B2GP-PLYP-D3(BJ)//ωB97X-D3(BJ) run on gas-phase dissociative electron attachment e⁻ + AlMe2Cl → AlMeCl⁻ + CH3 (remark: not checked against measurements) finished: thermochemical reaction threshold ΔE(0 K) = 2.02 eV
rev-vdW-DF2 run on the reaction SiI2OCH(CH3)2* → SiIOCH(CH3)2* + I* on Si-terminated C54-TiSi2(111) (remark: not checked against measurements) finished: ΔE_rxn (species adsorbed separately) = -0.04 eV
ωB97M-V//ωB97X-D3(BJ) run on gaseous SeMe(SiH3), name: methyl(silyl)selenium (remark: not checked against measurements; spin-contaminated) finished: anion VDE (anion is a weakly bound complex of fragments) = 2.67 eV
binary-encounter-Bethe (BEB) theory on Hartree-Fock orbitals with an ωB97M-V threshold run on gaseous RhCp(SMe2), name: (cyclopentadienyl)(dimethyl sulfide)rhodium (remark: not checked against measurements; Hartree-Fock's electronic state may differ from DFT's; a ground state's spin is unsure) finished: total ionization cross section at an incident electron energy of 50 eV = 25.5 Å², total ionization cross section at an incident electron energy of 70 eV = 26.7 Å², total ionization cross section at an incident electron energy of 100 eV = 25.9 Å², total ionization cross section at an incident electron energy of 200 eV = 20.6 Å², total ionization cross section at an incident electron energy of 500 eV = 12.1 Å², total ionization cross section at an incident electron energy of 1000 eV = 7.32 Å²